With r²SCAN+rVV10, we obtain for a 2D sheet of WSeTe (Pmmn) (layer number N = 1) a computed E$_g$ (direct) of 1.335 eV.
With PBEsol+D3(BJ), we obtain for AuBa$_2$N (R3m) a computed E$_g$ (direct) of 0.925 eV.
Calculations on the (11-20) surface of Ba2AuCuAs2 (P-6m2) (6.6 Å film) with vdW-DF-C09 (remark: doubtful: the gap is so narrow that the bands may be crossed or inverted) yield a computed E$_g$ (direct) of 0.071 eV.
Calculations on AlIrBaO$_6$(11-20) (P312) (7.6 Å thick film) with r2SCAN yield a computed E$_g$ (direct) of 0.185 eV.
Calculations on PbS$_2$ (Pnnm) with MS2 yield a computed E$_g$ (direct) of 1.294 eV.
Calculations on IrPTe (Pmn21) with r2SCAN yield a computed E$_g$ (direct) of 1.423 eV.
Calculations on Au$_2$RbPSe$_4$(010) (I222) (12.0 Å thick film) with HISS yield a computed E$_g$ (direct) of 3.019 eV.
With HSE06, we obtain for CdMgSSe (P4/mmm) a computed E$_g$ (direct) of 1.956 eV.